First-principles data

Within r2SCAN, an O atom (neighbours Zn at 1.90 Å (which has 4 O), Zn at 1.96 Å (4 O), Zn at 1.98 Å (4 O), Zn at 2.05 Å (5 O); 2.6 Å from the defect) at interstitial H (charge -1; as H on metal; nearest metals Zn at 1.6 Å, Zn at 1.7 Å, Zn at 2.5 Å, Zn at 2.9 Å and Zn at 3.1 Å) in low-density a-InGaZnO4 model with ρ = 5.53 g·cm⁻³ (remark: such values missed their lab check; a learned potential made the glass; usually not the lowest form at this charge; includes a lasting rearrangement of the glass) is found to have a quadrupole coupling C_Q of ¹⁷O of 2.42 MHz and a field-gradient asymmetry η of 0.44.